The C_N–C_N center in c-BN (charge 0, atom: B with 2 N at 1.51 Å and 2 C at 1.63 Å, 1.6 Å from the defect) was studied in r2SCAN ΔSCF (remark: such values missed their lab check, which had only other elements), where its initial-state part of the B 1s shift (relative to the perfect crystal) equals -0.60 eV.